Calculated properties

1. Ni5CoSn2 (space group Amm2, No. 38), under 5 GPa: LDA electronic density of states near the Fermi level (within about 0.2 eV) 0.879 states/eV per atom, maximum spin magnetic moment on a single atom 0.001 μB
2. Co3NiSi8 (space group C2/m), +1% uniaxial strain along [010]: r2SCAN computed band gap 0.00 eV